DFT results

According to RPBE, N at the Σ3(111)[1-10] coherent twin boundary in fcc Cu (1.51 solutes per nm² of boundary) (remark: the same calculation in r2SCAN missed its lab check) has a most negative segregation energy among the sites, from the most stable site in bulk Cu (negative = attractive) of -0.08 eV.